Relaxed structures from a DFT study of these cases:
- an O vacancy with 2 N in place of 2 O beside it near the interface of monoclinic HfO2(001) on amorphous SiO2
- an O vacancy near the interface of monoclinic HfO2(001) on amorphous SiO2

They can include metastable forms and reference structures, such as a clean host or a free molecule. Learned potentials proposed many of the starting structures, and made any amorphous part.

A periodic cell (Hf50N2O175Si39, charge +2), relaxed in r2SCAN:
266
Lattice="11.4649 0 0 0.1224 11.5557 0 0 0 26.6217" pbc="T T T"
O 0.557 4.043 0.037
O 10.506 1.8 0.11
O 2.886 8.597 0.064
O 7.95 8.802 0.121
O 3.461 11.283 0.095
O 1.16 6.71 0.162
O 6.173 4.118 0.332
O 2.802 2.254 0.508
O 9.665 5.257 0.528
O 0.602 9.283 0.473
O 7.462 0.22 0.63
Hf 5.693 11.358 0.679
O 5.455 6.979 0.759
Hf 3.544 6.737 0.936
Hf 10.016 8.973 0.959
Hf 0.803 2.191 1.206
Hf 7.792 4.438 1.251
Hf 9.143 0.736 1.395
Hf 4.739 3.137 1.377
Hf 2.418 10.048 1.525
Hf 0.148 5.549 1.55
Hf 6.835 7.942 1.667
O 1.216 0.273 1.789
O 8.331 2.635 1.841
O 3.635 4.848 1.76
O 5.879 9.686 1.912
O 10.65 7.314 2.01
O 5.489 1.402 2.388
O 10.146 10.642 2.405
O 0.921 3.737 2.528
O 7.764 6.116 2.47
O 3.304 8.318 2.559
O 10.837 1.696 2.744
O 8.627 8.617 2.734
O 1.703 6.236 2.794
O 3.865 10.91 2.801
O 6.324 3.964 2.86
O 3.526 2.778 3.221
O 10.331 5.059 3.221
O 1.241 9.671 3.246
O 8.149 0.492 3.295
O 5.899 7.517 3.501
Hf 0.346 11.496 3.639
Hf 7.157 2.223 3.696
Hf 2.632 4.56 3.663
Hf 9.506 6.912 3.699
Hf 4.855 9.293 3.746
Hf 3.993 0.998 4.027
Hf 10.865 3.3 4.129
Hf 1.789 7.889 4.099
Hf 8.678 10.24 4.091
Hf 6.338 5.633 4.166
O 1.96 0.676 4.458
O 8.868 2.953 4.545
O 4.338 5.31 4.484
O 6.67 9.961 4.492
O 11.249 7.493 4.571
O 5.881 1.236 5.076
O 1.31 3.565 5.084
O 8.229 5.853 5.133
O 10.552 10.486 5.052
O 3.656 8.173 5.158
O 11.162 1.4 5.342
O 2.07 6.011 5.396
O 8.96 8.31 5.388
O 4.397 10.648 5.396
O 6.618 3.696 5.461
O 3.614 2.011 5.899
O 1.383 8.966 5.903
O 10.501 4.329 5.952
O 8.291 11.233 5.957
O 5.961 6.525 6.06
Hf 1.613 1.676 6.267
Hf 3.943 6.279 6.34
Hf 10.872 8.553 6.32
Hf 6.305 10.868 6.327
Hf 8.501 3.966 6.367
Hf 9.921 0.356 6.699
Hf 5.337 2.635 6.737
Hf 0.774 5.008 6.738
Hf 3.13 9.582 6.74
Hf 7.704 7.258 6.785
O 6.694 9.02 7.129
O 9.01 2.172 7.21
O 4.402 4.445 7.153
O 11.333 6.798 7.242
O 2.259 11.433 7.179
O 6.233 0.957 7.737
O 1.651 3.307 7.685
O 10.909 10.221 7.652
O 8.582 5.571 7.798
O 4.008 7.887 7.757
O 0.125 1.214 7.929
O 2.461 5.858 8.016
O 9.355 8.124 8.027
O 4.796 10.433 8.039
O 7.053 3.503 8.133
O 1.994 9.201 8.493
O 8.948 11.552 8.545
O 4.202 2.27 8.559
O 11.13 4.629 8.594
O 6.668 6.917 8.721
Hf 3.358 4.142 8.918
Hf 1.116 11.024 8.87
Hf 7.939 1.779 8.983
Hf 5.633 8.665 8.966
Hf 10.206 6.414 9.067
Hf 0.137 2.836 9.295
Hf 9.372 9.735 9.3
Hf 4.758 0.506 9.356
Hf 2.471 7.446 9.406
Hf 7.19 5.098 9.51
O 7.375 9.45 9.705
O 9.688 2.292 9.944
O 5.133 4.72 9.867
O 0.512 6.997 9.936
O 2.918 11.492 10.026
O 2.018 3.128 10.223
O 11.21 10.028 10.176
O 6.604 0.76 10.358
O 0.528 0.894 10.443
O 4.349 7.603 10.368
O 9.032 5.282 10.456
O 2.832 5.505 10.581
O 9.621 7.874 10.716
O 5.117 10.097 10.686
O 7.43 3.185 10.83
O 1.97 8.934 11.046
O 4.359 1.605 11.152
O 8.927 10.956 11.22
O 11.336 3.806 11.257
Hf 2.3 1.49 11.385
Hf 4.743 5.856 11.499
O 6.728 6.077 11.463
Hf 7.091 10.269 11.548
Hf 11.471 8.157 11.67
Hf 9.402 3.288 11.775
Hf 3.459 9.829 11.826
Hf 10.799 11.384 11.763
Hf 6.192 2.03 11.983
Hf 1.526 4.701 12.048
Hf 8.37 6.9 12.396
O 7.466 8.636 12.445
O 1.468 6.888 12.483
O 5.215 3.878 12.551
O 11.027 9.743 12.724
O 2.71 0.051 12.792
O 2.688 3.126 12.817
O 6.054 11.4 12.955
N 0.393 1.097 13.099
N 10.473 1.645 13.112
O 8.057 1.818 13.079
O 10.416 6.896 13.099
O 3.745 8.35 13.09
O 9.283 4.692 13.192
O 3.497 5.779 13.222
Si 2.697 7.179 13.534
Si 4.112 3.302 13.615
O 0.476 4.776 13.678
O 4.838 1.813 13.831
Si 1.485 0.122 13.956
Si 10.522 5.463 13.969
O 1.637 10.045 14.075
Si 9.165 1.3 14.273
Si 5.346 0.336 14.388
O 8.015 6.806 14.37
O 9.728 11.348 14.766
O 2.011 7.626 14.953
O 3.989 3.861 15.076
O 4.36 10.972 15.095
O 6.535 0.58 15.406
O 1.996 0.658 15.392
Si 1.439 9.094 15.386
O 8.741 9.089 15.466
O 8.591 2.025 15.648
O 10.376 5.364 15.56
O 11.334 9.213 15.691
Si 8.115 7.614 15.76
Si 9.947 10.076 15.81
Si 3.156 11.208 16.197
Si 7.149 1.716 16.398
O 6.161 3.016 16.426
O 6.676 7.817 16.442
Si 4.726 3.806 16.521
O 2.389 9.81 16.509
O 4.875 5.362 16.88
O 8.989 6.929 16.956
Si 10.238 5.921 17.073
O 9.97 10.641 17.312
O 3.582 0.412 17.484
O 3.673 3.051 17.474
O 0.122 6.727 17.486
O 4.54 7.918 17.738
O 7.187 1.007 17.849
Si 6.096 8.43 17.816
O 6.466 10.006 17.795
O 2.604 6.114 18.018
Si 4.189 6.341 17.984
O 10.029 4.767 18.212
Si 3.194 1.77 18.323
O 1.609 1.753 18.601
Si 1.194 6.51 18.688
Si 7.06 11.196 18.741
Si 10.057 10.753 18.933
O 6.654 7.816 19.227
O 10.813 0.5 19.282
O 4.891 5.861 19.356
O 8.501 10.84 19.405
O 1.378 7.858 19.531
O 4.043 1.781 19.671
Si 10.749 4.477 19.668
O 0.651 5.346 19.665
O 10.803 9.505 19.659
Si 0.469 1.559 19.756
O 11.14 2.942 19.911
O 5.916 11.36 19.866
Si 6.145 6.549 20.108
O 7.378 5.532 20.309
Si 0.728 9.048 20.381
O 1.833 10.24 20.393
Si 4.84 0.815 20.688
O 9.805 4.899 20.91
O 1.21 1.093 21.139
O 5.89 1.722 21.494
Si 8.332 5.047 21.53
O 3.678 0.065 21.564
O 5.532 6.884 21.58
Si 2.195 11.32 21.559
O 0.485 8.602 21.931
O 5.245 4.21 21.961
O 7.768 3.617 22.11
Si 6.274 3.017 22.356
Si 5.06 5.7 22.584
O 8.306 6.189 22.704
O 1.681 10.666 22.98
O 3.561 5.808 23.111
Si 0.731 9.363 23.346
O 6.079 2.477 23.886
O 6.015 5.766 23.892
O 10.765 9.787 23.949
Si 7.397 6.562 24.008
O 10.118 0.671 24.338
O 1.719 4.633 24.335
O 7.106 8.123 24.276
O 11.244 2.942 24.408
Si 3.228 5.126 24.549
O 1.345 8.415 24.525
O 8.268 10.38 24.512
O 3.559 1.381 24.582
O 10.72 5.46 24.749
Si 9.798 10.735 24.803
Si 4.833 2.393 24.89
O 4.144 3.843 24.949
Si 0.345 4.317 25.045
Si 11.098 1.574 25.202
O 8.15 5.982 25.33
Si 7.274 9.368 25.302
O 1.138 1.035 25.676
O 3.446 6.166 25.712
O 5.939 10.145 25.738
Si 9.697 6.17 25.77
Si 2.778 1.051 25.965
O 10.146 7.683 26.001
Si 1.387 8.191 26.129
O 5.243 1.786 26.367
O 9.971 10.733 26.428

A periodic cell (Hf50N2O175Si39, charge +1, net moment 1 μB), relaxed in r2SCAN:
266
Lattice="11.4649 0 0 0.1224 11.5557 0 0 0 26.6217" pbc="T T T"
O 10.508 1.826 0.111
O 0.541 4.075 0.055
O 2.888 8.633 0.068
O 7.951 8.825 0.119
O 3.465 11.318 0.095
O 1.171 6.737 0.18
O 6.188 4.162 0.34
O 2.806 2.294 0.516
O 9.656 5.301 0.526
O 0.605 9.314 0.484
O 7.466 0.243 0.646
Hf 5.694 11.392 0.705
O 5.468 7.022 0.754
Hf 3.559 6.779 0.949
Hf 10.017 9.009 0.968
Hf 0.803 2.233 1.217
Hf 7.801 4.478 1.271
Hf 9.146 0.774 1.406
Hf 4.756 3.181 1.394
Hf 2.426 10.088 1.536
Hf 0.159 5.588 1.573
Hf 6.846 7.971 1.683
O 1.218 0.308 1.778
O 8.337 2.671 1.836
O 3.655 4.897 1.771
O 5.897 9.718 1.917
O 10.659 7.353 2.009
O 5.505 1.443 2.389
O 10.159 10.682 2.406
O 0.943 3.775 2.541
O 7.778 6.157 2.486
O 3.319 8.357 2.567
O 10.843 1.746 2.736
O 8.64 8.659 2.733
O 1.715 6.275 2.813
O 3.892 10.959 2.78
O 6.336 4.008 2.871
O 3.562 2.836 3.233
O 10.354 5.111 3.232
O 8.174 0.544 3.309
O 1.27 9.724 3.264
O 5.906 7.556 3.507
Hf 0.363 11.55 3.642
Hf 7.185 2.279 3.716
Hf 2.659 4.612 3.69
Hf 9.526 6.963 3.715
Hf 4.87 9.339 3.755
Hf 4.021 1.044 4.032
Hf 10.889 3.348 4.146
Hf 1.811 7.933 4.128
Hf 8.696 10.283 4.1
Hf 6.357 5.678 4.198
O 1.981 0.758 4.422
O 8.887 3.044 4.525
O 4.362 5.352 4.518
O 6.687 10.002 4.486
O 11.268 7.553 4.569
O 5.909 1.293 5.069
O 1.342 3.628 5.097
O 8.259 5.913 5.144
O 10.58 10.536 5.05
O 3.689 8.228 5.179
O 11.179 1.454 5.308
O 2.106 6.075 5.422
O 8.983 8.368 5.387
O 4.414 10.709 5.373
O 6.646 3.763 5.474
O 3.644 2.062 5.908
O 1.408 8.993 5.922
O 10.538 4.364 5.976
O 8.314 11.263 5.952
O 5.995 6.589 6.08
Hf 1.634 1.73 6.254
Hf 10.891 8.623 6.334
Hf 6.323 10.929 6.322
Hf 8.529 4.037 6.388
Hf 3.973 6.34 6.391
Hf 9.941 0.409 6.691
Hf 5.359 2.707 6.756
Hf 0.814 5.073 6.772
Hf 7.748 7.321 6.807
Hf 3.157 9.637 6.758
O 8.962 2.196 7.129
O 6.751 9.09 7.144
O 2.24 11.461 7.09
O 4.453 4.523 7.202
O 11.361 6.863 7.229
O 6.256 1.016 7.71
O 1.711 3.362 7.703
O 10.938 10.279 7.653
O 8.618 5.636 7.808
O 4.058 7.941 7.806
O 0.152 1.3 7.859
O 9.393 8.192 8.037
O 4.832 10.493 7.984
O 2.505 5.917 8.059
O 7.077 3.581 8.164
O 8.89 0.07 8.537
O 2.05 9.28 8.521
O 4.283 2.37 8.576
O 11.208 4.731 8.608
O 6.699 6.984 8.741
Hf 1.129 11.107 8.852
Hf 7.976 1.827 8.959
Hf 3.399 4.204 8.982
Hf 5.713 8.773 8.981
Hf 10.279 6.521 9.066
Hf 4.767 0.554 9.331
Hf 0.235 2.894 9.269
Hf 9.446 9.816 9.372
Hf 7.166 5.19 9.53
Hf 2.543 7.554 9.467
O 7.44 9.516 9.749
O 2.778 0.115 9.81
O 9.7 2.522 9.77
O 0.59 7.126 9.909
O 5.157 4.802 9.969
O 11.334 10.089 10.212
O 6.648 0.805 10.318
O 2.095 3.132 10.288
O 0.459 1.016 10.358
O 9.028 5.412 10.46
O 4.465 7.703 10.472
O 2.887 5.575 10.643
O 5.176 10.185 10.589
O 9.733 7.932 10.715
O 7.466 3.236 10.898
O 4.414 1.579 11.143
O 9.023 10.954 11.141
O 11.386 3.905 11.186
O 2.175 8.927 11.154
Hf 2.283 1.339 11.413
O 6.739 6.11 11.547
Hf 9.458 3.576 11.58
Hf 7.163 10.415 11.612
Hf 4.745 5.928 11.655
Hf 0.126 8.248 11.703
Hf 10.874 11.514 11.836
Hf 6.17 2.065 11.926
Hf 3.86 9.507 11.986
Hf 1.638 4.617 12.078
Hf 8.441 6.978 12.381
O 7.613 8.728 12.398
O 1.496 6.855 12.523
O 5.229 3.784 12.695
O 11.044 9.792 12.74
O 3.199 11.339 12.704
N 9.663 1.725 12.808
O 2.702 2.954 12.802
N 0.83 0.796 12.878
O 7.433 0.801 13.043
O 10.473 6.943 13.116
O 3.993 7.818 13.101
O 5.638 10.574 13.106
O 9.292 4.769 13.177
O 3.352 5.471 13.304
Si 4.096 3.046 13.633
O 0.47 4.723 13.64
Si 2.694 6.944 13.618
O 4.852 1.535 13.762
Si 1.913 11.381 13.786
Si 10.562 5.492 13.949
O 1.891 9.737 13.982
Si 8.733 1.044 14.105
O 8.039 6.856 14.35
Si 5.328 11.538 14.363
O 9.66 11.302 14.702
O 2.053 7.446 15.037
O 3.826 3.509 15.107
O 1.967 0.417 15.298
O 4.256 10.729 15.258
O 6.343 0.287 15.449
O 8.23 1.921 15.399
Si 1.455 8.942 15.353
O 11.336 9.17 15.505
O 10.441 5.404 15.551
O 8.73 9.085 15.587
Si 8.105 7.597 15.768
Si 9.982 10.059 15.753
Si 6.928 1.515 16.329
Si 3.036 11.056 16.271
O 6.639 7.763 16.408
O 5.961 2.812 16.467
Si 4.558 3.639 16.532
O 2.246 9.668 16.583
O 4.72 5.223 16.768
O 8.935 6.852 16.965
Si 10.225 5.898 17.073
O 10.133 10.641 17.255
O 3.409 0.321 17.545
O 3.511 3.001 17.567
O 11.53 6.746 17.551
O 4.476 7.795 17.664
O 7.153 0.88 17.797
Si 6.014 8.347 17.768
O 6.317 9.932 17.8
Si 4.125 6.221 17.911
O 2.541 6.033 18.018
O 10.034 4.713 18.19
Si 3.075 1.686 18.377
O 1.499 1.689 18.672
Si 1.162 6.471 18.719
Si 7.013 11.09 18.707
Si 10.061 10.679 18.881
O 6.581 7.742 19.177
O 4.884 5.731 19.252
O 8.479 10.67 19.274
O 10.708 0.449 19.383
O 1.401 7.793 19.591
O 10.821 9.438 19.611
O 3.99 1.691 19.684
Si 10.712 4.437 19.669
O 0.622 5.292 19.683
Si 0.375 1.506 19.831
O 5.94 11.321 19.895
O 11.061 2.901 19.976
Si 6.084 6.468 20.045
O 7.33 5.481 20.286
Si 0.725 9.009 20.386
O 1.819 10.213 20.405
Si 4.829 0.764 20.698
O 9.763 4.906 20.89
O 1.16 1.048 21.196
O 5.856 1.709 21.495
Si 8.293 5.044 21.515
O 5.44 6.835 21.495
O 3.669 0.018 21.585
Si 2.181 11.285 21.58
O 0.452 8.593 21.942
O 5.21 4.191 21.978
O 7.741 3.615 22.111
Si 6.25 3.004 22.357
Si 5.026 5.695 22.569
O 8.271 6.214 22.66
O 1.684 10.63 23
O 3.538 5.815 23.12
Si 0.71 9.347 23.359
O 6.079 2.472 23.89
O 6.002 5.817 23.856
Si 7.39 6.602 23.983
O 10.748 9.796 23.952
O 10.133 0.689 24.335
O 7.104 8.162 24.265
O 11.227 2.976 24.42
O 1.728 4.629 24.37
O 1.324 8.407 24.539
O 8.263 10.416 24.518
O 3.56 1.42 24.593
Si 3.231 5.147 24.572
O 10.734 5.501 24.754
Si 9.796 10.759 24.808
Si 4.84 2.418 24.906
O 4.172 3.878 24.957
Si 0.34 4.344 25.063
Si 11.099 1.6 25.208
O 8.162 6.017 25.288
Si 7.27 9.401 25.309
O 1.143 1.073 25.673
O 3.451 6.198 25.722
O 5.939 10.181 25.749
Si 9.698 6.209 25.767
Si 2.779 1.089 25.978
O 10.15 7.721 26.002
Si 1.387 8.216 26.148
O 5.252 1.822 26.381
O 9.975 10.761 26.428

A periodic cell (Hf50N2O175Si39, charge +1, net moment 1 μB), relaxed in r2SCAN:
266
Lattice="11.4649 0 0 0.1224 11.5557 0 0 0 26.6217" pbc="T T T"
O 10.507 1.826 0.119
O 0.536 4.075 0.059
O 2.885 8.633 0.067
O 7.95 8.828 0.124
O 3.464 11.319 0.098
O 1.17 6.735 0.181
O 6.193 4.164 0.342
O 2.804 2.295 0.52
O 9.649 5.304 0.524
O 0.603 9.312 0.487
O 7.466 0.245 0.652
Hf 5.693 11.397 0.715
O 5.47 7.025 0.757
Hf 3.561 6.782 0.949
Hf 10.017 9.009 0.975
Hf 0.803 2.232 1.223
Hf 7.803 4.478 1.278
Hf 9.147 0.772 1.414
Hf 4.759 3.186 1.399
Hf 2.425 10.088 1.538
Hf 0.157 5.588 1.576
Hf 6.848 7.973 1.689
O 1.215 0.306 1.78
O 8.34 2.67 1.842
O 3.654 4.899 1.767
O 5.9 9.72 1.921
O 10.657 7.352 2.012
O 5.507 1.444 2.391
O 10.161 10.68 2.413
O 0.944 3.776 2.543
O 7.778 6.158 2.491
O 3.32 8.358 2.566
O 10.846 1.744 2.748
O 8.642 8.659 2.743
O 1.712 6.277 2.813
O 3.893 10.962 2.779
O 6.337 4.009 2.873
O 3.571 2.844 3.238
O 10.352 5.109 3.234
O 8.176 0.543 3.316
O 1.274 9.727 3.271
O 5.907 7.561 3.511
Hf 7.19 2.281 3.719
Hf 2.66 4.616 3.692
Hf 9.529 6.963 3.724
Hf 0.367 11.551 3.652
Hf 4.871 9.342 3.756
Hf 4.021 1.047 4.034
Hf 1.809 7.933 4.13
Hf 8.703 10.283 4.111
Hf 10.893 3.349 4.152
Hf 6.361 5.682 4.2
O 1.981 0.772 4.417
O 8.891 3.041 4.532
O 4.364 5.365 4.51
O 6.691 10.004 4.49
O 11.268 7.554 4.575
O 5.912 1.297 5.071
O 1.344 3.632 5.094
O 8.263 5.915 5.149
O 10.585 10.538 5.06
O 3.689 8.234 5.178
O 11.184 1.455 5.332
O 2.107 6.078 5.42
O 8.987 8.371 5.402
O 4.414 10.712 5.374
O 6.651 3.769 5.47
O 3.647 2.054 5.913
O 1.409 8.98 5.931
O 10.539 4.369 5.977
O 8.32 11.264 5.965
O 5.999 6.597 6.081
Hf 1.638 1.729 6.266
Hf 6.327 10.93 6.321
Hf 8.533 4.038 6.391
Hf 3.976 6.353 6.386
Hf 10.894 8.62 6.352
Hf 9.948 0.402 6.71
Hf 5.365 2.712 6.748
Hf 0.815 5.076 6.771
Hf 7.75 7.325 6.819
Hf 3.152 9.643 6.76
O 8.979 2.198 7.137
O 2.209 11.448 7.07
O 4.45 4.527 7.177
O 11.363 6.865 7.24
O 6.759 9.099 7.153
O 6.265 1.018 7.709
O 1.704 3.363 7.69
O 10.94 10.274 7.667
O 8.623 5.638 7.809
O 4.056 7.945 7.807
O 0.152 1.292 7.904
O 4.834 10.497 7.982
O 2.504 5.917 8.053
O 9.392 8.194 8.071
O 7.089 3.586 8.158
O 2.052 9.291 8.534
O 8.902 0.075 8.571
O 4.307 2.389 8.564
O 11.208 4.732 8.609
O 6.71 7.001 8.746
Hf 1.123 11.108 8.875
Hf 7.992 1.841 8.963
Hf 3.417 4.217 8.966
Hf 5.722 8.786 8.989
Hf 10.273 6.519 9.092
Hf 4.793 0.564 9.307
Hf 0.224 2.907 9.275
Hf 9.44 9.816 9.414
Hf 7.198 5.198 9.534
Hf 2.54 7.549 9.46
O 2.784 0.206 9.722
O 9.705 2.52 9.785
O 7.428 9.545 9.778
O 5.167 4.827 9.939
O 0.584 7.106 9.94
O 11.325 10.12 10.238
O 6.67 0.818 10.327
O 2.097 3.164 10.251
O 0.476 1.014 10.453
O 9.033 5.462 10.466
O 4.465 7.742 10.47
O 2.904 5.596 10.645
O 5.166 10.216 10.61
O 9.739 7.969 10.761
O 7.483 3.266 10.902
O 4.433 1.625 11.102
O 2.16 8.867 11.143
O 11.383 3.876 11.188
O 9.028 10.884 11.229
Hf 2.344 1.384 11.37
O 6.742 6.124 11.529
Hf 9.476 3.448 11.677
Hf 4.766 5.907 11.657
Hf 0.144 8.255 11.729
Hf 7.124 10.408 11.672
Hf 10.718 0.002 11.901
Hf 6.193 2.081 11.902
Hf 1.596 4.643 12.036
Hf 3.863 9.407 11.968
Hf 8.452 6.964 12.36
O 7.532 8.703 12.418
O 3.044 11.253 12.483
O 5.241 3.884 12.63
O 1.513 6.824 12.556
N 9.63 1.714 12.811
O 2.69 2.992 12.751
O 11.173 9.839 12.77
N 0.964 0.787 12.984
O 7.277 0.646 13.077
O 10.487 6.957 13.132
O 4.029 7.686 13.076
O 9.273 4.8 13.154
O 5.429 10.523 13.194
O 3.344 5.368 13.337
O 4.867 1.673 13.628
Si 4.072 3.219 13.571
O 0.448 4.706 13.624
Si 2.719 6.858 13.643
Si 10.55 5.489 13.943
Si 2.06 11.308 13.911
Si 8.686 0.98 14.017
O 2.056 9.632 13.972
Si 5.043 0.141 14.266
O 8.047 6.841 14.338
O 9.652 11.249 14.638
O 3.663 11.39 14.925
O 3.808 3.453 15.104
O 2.114 7.363 15.072
O 8.065 1.765 15.329
Si 1.547 8.878 15.348
O 1.325 0.151 15.464
O 10.438 5.384 15.548
O 11.432 9.148 15.492
O 5.96 0.277 15.562
O 8.825 9.028 15.582
Si 10.056 10.04 15.708
Si 8.127 7.574 15.756
Si 6.798 1.458 16.316
Si 2.706 11.162 16.33
O 6.657 7.79 16.381
O 5.937 2.826 16.498
Si 4.536 3.648 16.524
O 2.409 9.585 16.565
O 4.688 5.238 16.715
O 8.906 6.796 16.969
Si 10.21 5.862 17.074
O 10.182 10.627 17.215
O 3.258 0.386 17.524
O 3.481 3.053 17.579
O 11.509 6.717 17.563
O 4.484 7.778 17.647
O 7.109 0.842 17.772
Si 6.021 8.325 17.755
O 6.291 9.912 17.811
Si 4.114 6.213 17.89
O 2.531 6.032 18.02
O 10.025 4.676 18.195
Si 3.038 1.756 18.404
O 1.474 1.796 18.732
Si 1.147 6.443 18.725
Si 7.006 11.066 18.702
Si 10.076 10.67 18.838
O 4.888 5.697 19.213
O 6.587 7.707 19.157
O 8.491 10.66 19.227
O 10.72 0.441 19.349
O 1.378 7.764 19.604
O 10.823 9.433 19.591
O 4.016 1.68 19.655
Si 10.691 4.423 19.682
O 0.622 5.246 19.676
Si 0.34 1.515 19.862
O 5.954 11.306 19.909
O 10.989 2.884 20.039
Si 6.074 6.439 20.024
O 7.315 5.453 20.284
Si 0.712 8.995 20.385
O 1.814 10.195 20.399
Si 4.836 0.756 20.694
O 9.755 4.939 20.893
O 1.134 1.024 21.208
O 5.853 1.708 21.493
Si 8.284 5.048 21.518
O 5.415 6.818 21.464
O 3.657 0.022 21.564
Si 2.173 11.269 21.576
O 0.432 8.593 21.942
O 5.206 4.184 21.98
O 7.74 3.616 22.12
Si 6.249 3.001 22.361
Si 5.015 5.692 22.559
O 8.254 6.228 22.651
O 1.691 10.612 22.998
O 3.528 5.809 23.115
Si 0.704 9.341 23.362
O 5.99 5.833 23.844
O 6.077 2.467 23.891
Si 7.381 6.613 23.98
O 10.748 9.801 23.956
O 10.131 0.692 24.342
O 7.097 8.171 24.269
O 11.224 2.977 24.424
O 1.727 4.628 24.377
O 1.317 8.399 24.54
O 8.263 10.419 24.524
O 3.558 1.422 24.597
Si 3.229 5.149 24.573
O 10.732 5.503 24.756
Si 9.796 10.762 24.815
Si 4.838 2.419 24.91
O 4.174 3.881 24.956
Si 0.337 4.345 25.069
Si 11.097 1.603 25.215
O 8.16 6.022 25.277
Si 7.267 9.407 25.317
O 1.142 1.074 25.674
O 3.453 6.203 25.718
Si 9.693 6.213 25.765
O 5.937 10.187 25.755
Si 2.778 1.09 25.982
O 10.147 7.723 26.004
Si 1.384 8.214 26.15
O 5.25 1.825 26.385
O 9.975 10.762 26.435
